Calculated properties

r²SCAN+D3(BJ)-ATM gives Se substituting for P (next to 6 Rh and 3 Ti) in TiRhP (P31m) (1 in 9) a density of states within about 0.4 eV of the Fermi energy of 0.576 states/eV per atom.